First-principles data

Formula	Symmetry	System	Method	Remark	Result	measured
cadmium tin diphosphide chalcopyrite	-	Mo incorporated on the Sn sublattice, 1 in 8	PET-OMat-S (machine-learned potential)	-	ΔE_sub 1.18 eV	-
Au₄Ag	I4/mmm	Mg incorporated on the Ag sublattice, 1 in 5	r2SCAN+SOC	doubtful: it includes the strain energy of another functional's geometry	ΔE_sub -1.19 eV	-
Pt₂PdIn₄(101̄1) surface	R3̄m	3.6 Å film	DFT-PBEsol	doubtful: the k-mesh, or the interpolation on it, may be too coarse	mean density of states in a window of roughly ±0.2 eV centred on EF 0.448 states/eV per atom	-
BaSiSe₃	C2/m	In incorporated on the Si sublattice, 1 in 8	hybrid DFT (HSE06)	-	computed largest spacing between adjacent energy levels near the Fermi level 2.937 eV; computed gap between the highest occupied and lowest unoccupied levels 0.000 eV	-
vanadyl molybdate	P4/n	Sb incorporated on the vanadium sublattice, 1 in 4	revPBE0	doubtful	computed largest spacing between adjacent energy levels near the Fermi level 1.846 eV	undoped VMoO5 (P4/n): optical gap 0.9 eV (direct allowed plot, lower of two edges, photoacoustic spectroscopy)
In₂GaP₂Sb	Cm	-	DFT (r2SCAN)	-	conduction-band effective mass 0.05 m_e	-
SrLa₂O₄	Cmcm	Ba incorporated on the La sublattice, 25% Ba	hybrid DFT (HSE06)	-	computed largest spacing between adjacent energy levels near the Fermi level 2.611 eV; computed gap between the highest occupied and lowest unoccupied levels 1.282 eV; net spin magnetic moment per cell 1 μ_B; maximum atom-resolved spin moment 0.556 μ_B	-
silver tetrabromomercurate(II)	I4̄2m	(101)-oriented surface, 16.1 Å film	DFT (r2SCAN)	-	average nearest-neighbor distance 2.634 angstrom; distance between the top and bottom atomic planes of the slab 15.18 angstrom; shortest nearest-neighbor distance 2.570 angstrom	-